formula, case, method, remark, result
amorphous Si3N4 with 4.3 NH2 and 4.3 NH per nm², "reaction MoO2Br2 → MoO2Br2* (in which the surface's Si-N bond parts) at a full inhibitor layer of acetic acid (bound by AcOH + NH2* → C2H3O2* + NH3; 4.3 per nm²), less one molecule per cell,, 1.16 nm² cell, gas at 10 Pa", transition-state theory on rev-vdW-DF2//r2SCAN+rVV10, "not checked against measurements; its edge-sharing tetrahedra may be unusually reactive; one patch of a glass that a learned potential made; the product can fall back, so it assumes a further step that takes 1 s; the slab has a lower form; with estimated vibrations", "log10 of the site-normalised net rate (s⁻¹) at 250 °C, parallel reactions not considered -3.8; log10 of the site-normalised net rate (s⁻¹) at 400 °C, parallel reactions not considered -5.9; log10 of the site-normalised net rate (s⁻¹) at 550 °C, parallel reactions not considered -7.3"
amorphous SiO2 surface with an OH density of 4.1 nm⁻², "reaction Mo(cht)(CO)3 → Mo(cht)(CO)2* + CO (Mo(cht)(CO)3 = tricarbonyl(cycloheptatriene)molybdenum) at a full inhibitor layer of bis(dimethylamino)dimethylsilane (bound by SiMe2(NMe2)2 + H* → SiC4H12N* + C2H7N; 2.1 per nm²), 1.45 nm² supercell, gas pressure 10 Pa", transition-state theory on optB88-vdW//r2SCAN+rVV10, not checked against measurements; an unconfirmed saddle; one patch of a glass that a learned potential made; other bonds change too; the slab has a lower form; with estimated vibrations, "log10 of the site-normalised net rate (s⁻¹) at 150 °C, parallel reactions not considered -16.3; log10 of the site-normalised net rate (s⁻¹) at 250 °C, parallel reactions not considered -13.5; log10 of the site-normalised net rate (s⁻¹) at 350 °C, parallel reactions not considered -11.5"
amorphous Al2O3 surface with an OH density of 7.2 nm⁻², "reaction [C2H5O]* + Mo(PhEt)2 → [C2H5O]Mo(PhEt)* + PhEt (Mo(PhEt)2 = bis(ethylbenzene)molybdenum) at a full inhibitor layer of ethanol (bound by EtOH + OH* → C2H5O* + H2O; 5.4 per nm²), less one molecule per cell,, 1.11 nm² supercell, gas pressure 10 Pa", transition-state theory on rev-vdW-DF2//r2SCAN+rVV10, "not checked against measurements; crowded by its periodic images; from a constrained structure, not a true saddle; one patch of a glass that a learned potential made; the separated products may be too high; the slab has a lower form; the top may be a constrained point on the way into the layer; with estimated vibrations", "log10 of the site-normalised net rate (s⁻¹) at 150 °C, parallel reactions not considered -30.8; log10 of the site-normalised net rate (s⁻¹) at 250 °C, parallel reactions not considered -25.4; log10 of the site-normalised net rate (s⁻¹) at 350 °C, parallel reactions not considered -21.7"
"noncrystalline HfO2 having OH at an areal density of 6.7 per nm², plus the surface species produced by Ru(dmbd)(CO)3 → Ru(dmbd)(CO)2* + CO", "reaction Ru(dmbd)(CO)2* + H2 → Ru(dmbd)(CO)(H2)* + CO, 1.19 nm² supercell, gas pressure 10 Pa", transition-state theory on HSE06-D3(BJ)//r2SCAN+rVV10, not checked against measurements; a higher saddle may lie on the way; one patch of a glass that a learned potential made; the ligand could probably leave far faster unaided; the precursor's own reaction is doubtful; the saddle covers only part of the step; with estimated vibrations, "log10 of the site-normalised net rate (s⁻¹) at 150 °C, parallel reactions not considered -11.2; log10 of the site-normalised net rate (s⁻¹) at 250 °C, parallel reactions not considered -8.0; log10 of the site-normalised net rate (s⁻¹) at 350 °C, parallel reactions not considered -5.8; log10 of the site-normalised net rate (s⁻¹) at 450 °C, parallel reactions not considered -4.2"
clean ruthenium (0001) surface, "reaction [C4H7O2]* + Hf(NMe2)4 → NMe2* + [C4H7O2]Hf(NMe2)3* (Hf(NMe2)4 = tetrakis(dimethylamido)hafnium) at a full inhibitor layer of butanoic acid (bound by nPrCOOH → C4H7O2* + ½ H2; 6.3 per nm²), less one molecule per cell,, 1.57 nm² supercell, gas pressure 10 Pa", transition-state theory on optB88-vdW//r2SCAN+rVV10, "not checked against measurements; from a constrained structure, not a true saddle; the final products' energy is unknown; with estimated vibrations", "log10 of the site-normalised net rate (s⁻¹) at 150 °C, parallel reactions not considered -68.4; log10 of the site-normalised net rate (s⁻¹) at 250 °C, parallel reactions not considered -56.6; log10 of the site-normalised net rate (s⁻¹) at 350 °C, parallel reactions not considered -48.6"
clean tungsten (110) surface, "reaction Mo(C6H6)2 → C12H11Mo* + H* (by C-H scission) at a full inhibitor layer of acetic acid (bound by AcOH → C2H3O2* + ½ H2; 7.4 per nm²), less one molecule per cell,, 1.48 nm² supercell, gas pressure 10 Pa", transition-state theory on optB88-vdW//r2SCAN+rVV10, "not checked against measurements; a higher saddle may lie on the way; a lower path may exist; a product has no bond to the surface, and might desorb; a spectator ligand has slipped on or left its metal; a structure isn't fully relaxed; with estimated vibrations", "log10 of the site-normalised net rate (s⁻¹) at 150 °C, parallel reactions not considered -44.7; log10 of the site-normalised net rate (s⁻¹) at 250 °C, parallel reactions not considered -36.3; log10 of the site-normalised net rate (s⁻¹) at 350 °C, parallel reactions not considered -30.5"